According to r2SCAN, ThCu2P2(11-20) surface (P-3m1) (4.0 Å slab) has an E_surf of 1.01 J/m2.
According to BEEF-vdW, the (110) surface of Hf2ZnSi (P21/m) (8.9 Å film) (remark: doubtful: it includes the strain energy of another functional's geometry) has an E_surf of 2.37 J/m2.
At the PBEsol level, lacunar spinel V4GeSe8(001) surface (10.0 Å slab) shows an E_surf of 0.35 J/m2.
At the SevenNet-l3i5 (machine-learned potential) level, TiV3(100) surface (P4/nmm) (8.9 Å slab) shows an E_surf of 2.13 J/m2.
According to PET-MAD-S 1.6 (machine-learned potential), Pt2GeBi(010) surface (Pbcm) (10.9 Å slab) has an E_surf of 0.79 J/m2.
At the GAM level, the (110) surface of TiW2CrN2 (P4mm) (8.4 Å film) (remark: doubtful: it includes the strain energy of another functional's geometry) shows an E_surf of 2.17 J/m2.
At the LDA level, BaCu2Sb2Se6(010) surface (P-1) (6.8 Å slab) (remark: doubtful: it includes the strain energy of another functional's geometry) shows an E_surf of 0.16 J/m2.
At the LDA level, ordered In0.5Al0.5S(010) surface (Ima2) (13.5 Å slab) (remark: doubtful: it includes the strain energy of another functional's geometry) shows an E_surf of 0.48 J/m2.
According to HSE06, the (110) surface of MnPd3Al4 (P4/mmm) (10.5 Å film) (remark: doubtful: it includes the strain energy of another functional's geometry) has an E_surf of 1.14 J/m2.
At the HSE12s level, Ta2Mo5(10-11) surface (R-3m) (3.8 Å slab) (remark: doubtful: it includes the strain energy of another functional's geometry) shows an E_surf of 3.35 J/m2.
According to PBEsol, CsCuSe(100) surface (Cmcm) (10.9 Å slab) has an E_surf of 0.27 J/m2.
According to PBEsol, ScPdCu(100) surface (Cmcm) (8.5 Å slab) has an E_surf of 1.63 J/m2.